With r²SCAN, we obtain for the (010) face of orthorhombic Ca2PtN2 (calcium platinum nitride) in Immm an E_vac − E_F of 3.60 eV.

With r²SCAN, we obtain for a tetragonal Y-Au-In compound YAuIn2(116) slab in I4/mmm an E_vac − E_F of 3.90 eV.

With r²SCAN, we obtain for the (021) surface of La2Pt4Ga3 in Cmce an E_vac − E_F of 4.15 eV.

Calculations on a tetragonal Sr-Ag-Au compound SrAg2Au4(101) slab in I4/mmm with r²SCAN yield an E_vac − E_F of 3.04 eV.

With r²SCAN, we obtain for the (11-20) surface of Ta2CuGa3 in P63/mmc an E_vac − E_F of 4.50 eV.

Calculations on the (001) face of tetragonal ThRu2Si2 (thorium ruthenium silicide) in I4/mmm with r²SCAN yield an E_vac − E_F of 2.36 eV.

Calculations on the (131) surface of TaNbB in Cmcm with r2SCAN+rVV10 yield an E_vac − E_F of 3.87 eV.

With r²SCAN, we obtain for the (01-18) face of rhombohedral ZrNb2C2 (zirconium niobium carbide) in R-3m an E_vac − E_F of 3.55 eV.

With r²SCAN, we obtain for a trigonal Sc-Pd-Ga compound Sc2Pd3Ga(11-20) slab in P-3m1 an E_vac − E_F of 3.82 eV.

Calculations on the (11-20) face of hexagonal Th5CoSb3 (thorium cobalt antimonide) in P63/mcm with r2SCAN+rVV10 yield an E_vac − E_F of 3.70 eV.

Calculations on the (131) face of orthorhombic SrZn4Ge2 (strontium zinc germanide) in Cmmm with r²SCAN yield an E_vac − E_F of 4.05 eV.

Calculations on a full-Heusler Co2ZrSn(331) slab with r²SCAN yield an E_vac − E_F of 3.67 eV.